a bilayer of HfSSe (S-Hf-Se from the bottom) in AbC BcA stacking, sites lettered from the bottom, anions in capitals | r²SCAN+rVV10 (remark: not checked against measurements) | E_rel (reference: AbC AbC stacking) 20.70 meV per unit cell | out-of-plane potential difference (top minus bottom, in vacuum) -122.8 mV | bottom-to-top interlayer electron transfer Δn 0.53 ×10¹² cm⁻²